DFT results

DFT-PBE gives a (110) slab of galena (lead sulfide) (8.3 Å film) a CBM depth below vacuum of 3.16 eV. Experiment gives PbS (Fm-3m) an electron affinity of 4.6 eV (300 K). DFT-PBEsol predicts that a (100)-oriented Ga$_{2}$NP surface (space group Pmn2$_{1}$) (5.2 Å film) has a CBM depth below vacuum of 4.11 eV. PBE0@PBE predicts that a (010) slab of zirconium disulfide (ZrS$_{2}$) (space group P2$_{1}$/c) (6.3 Å film) has a CBM depth below vacuum of 2.70 eV. DFT-PBE predicts that a (110)-oriented γ-copper(I) chloride surface (9.4 Å film) has a CBM depth below vacuum of 4.07 eV. rev-vdW-DF2 predicts that a sheet of Pt$_{2}$S$_{4}$Se$_{3}$Sn$_{2}$Te (remark: doubtful) has a CBM depth below vacuum of 4.89 eV. r2SCAN+rVV10 gives a (001)-oriented titanium dioxide-II surface (12.2 Å film) a CBM depth below vacuum of 4.40 eV. Measurements on TiO2 (rutile, P42/mnm) find an electron affinity of 4 eV (single crystal, derived from Au barrier height, assuming effective mass 9 m0, Au Schottky barrier). DFT (LDA) predicts that a sheet of BN (space group P-6m2) (4 layers) (remark: doubtful) has a CBM depth below vacuum of 1.93 eV. In the lab, BN (cubic, F-43m) shows an electron affinity of -0.3 eV. PBE+D3(BJ) gives a sheet of antimony selenide (Sb$_{2}$Se$_{3}$) (space group Pnma) (2 layers) a CBM depth below vacuum of 4.23 eV. In experiments on Sb2Se3 (Pnma), the electron affinity is 4.15 eV.